Compound; Case; Theory; Remark; Bond angle θ(Ge-O-Ge) [deg]
Ge (germanium); O interstitial defect paired with N at a substitutional site (O_i–N_Ge), at the measured lattice, charge 0, C1 symmetry, atom: the defect's O, with 2 Ge as neighbours; r²SCAN; the cell may be too small; 137